- single Ta adatom at a triangular-microfacet step edge (B step) on the (111) face of Pt: DFT (PBEsol) (remark: the same calculation in r2SCAN+rVV10 missed its lab check on barriers; the adatom is metastable, as it's lower once it enters or rearranges the surface; a lower route may have been missed) step-down diffusion barrier via the hopping mechanism, relative to the upper-edge site 1.098 eV